Simulation summary

According to r²SCAN+rVV10, K4S10Sn2Zr3 in C2 has a decomposition energy for release of solid S of 1.06 eV per S atom and a first-step mass loss due to S release of 7.6 %.
At the r2SCAN level, CuHfRbS3 in Cmcm shows a decomposition energy for release of solid S of 1.73 eV per S atom and a first-step mass loss due to S release of 5.0 %.